At the PBEsol on r²SCAN geometries level, the model's only Hf atom bonded to five O in the amorphous HfO2 in a stack of a-HfO2/a-SiO2 between TiN(001) electrodes with 1.7 extra O atoms per nm² (remark: atoms' shifts narrowly missed their lab check; one small model of the interface; the shift's zero is unsure by a few tenths of an eV; the frozen core made Hf's shifts 21% too large in test molecules) shows an initial-state Hf 4f binding-energy shift (relative to the mean line 3 to 5.5 Å from the metal in the amorphous HfO2) of 0.25 eV.
At the PBEsol on HSE06 geometries level, the model's only Hf atom bonded to five O in the monoclinic HfO2 in a stack of monoclinic-phase (001) HfO2 on top of a-SiO2 (remark: atoms' shifts narrowly missed their lab check; one small model of the interface; the frozen core made Hf's shifts 21% too large in test molecules) shows an initial-state Hf 4f binding-energy shift (relative to the mean line inside the monoclinic HfO2) of -0.17 eV.
At the PBEsol on HSE06 geometries level, the model's only Hf atom bonded to eight O in the amorphous HfO2 in a stack of bilayer of a-HfO2 on top of a-Al2O3 (remark: atoms' shifts narrowly missed their lab check; one small model of the interface; the frozen core made Hf's shifts 21% too large in test molecules) shows an initial-state Hf 4f binding-energy shift (relative to the mean line inside the amorphous HfO2) of 0.40 eV.
According to PBEsol on r²SCAN geometries, the model's only Hf atom bonded to four O and one Al in the monoclinic HfO2(001) in a stack of monoclinic HfO2(001) between Ti3AlC(001) electrodes (remark: atoms' shifts narrowly missed their lab check; one small model of the interface; the stack's own moments are left out; the shift's zero is unsure by a few tenths of an eV; the frozen core made Hf's shifts 21% too large in test molecules) has an initial-state Hf 4f binding-energy shift (relative to the mean line 3 to 5.5 Å from the metal in the monoclinic HfO2(001)) of -0.25 eV.